[rev-vdW-DF2] reaction Ru(C2H5)Cp(CO)2* → Ru(C2H4)Cp(CO)2* + H* on Ru(0001) precovered with 1.9 (Cp) per nm², supercell area of 1.59 nm²: carbon-hydrogen distance in the activated complex (bond being broken) = 1.55 Å, abs(ν_imag) at the TS, rigid slab = 851 cm-1, total net Bader charge of the adsorbed species in the TS geometry = -1.10 e, ZPE correction to the forward barrier = -0.17 eV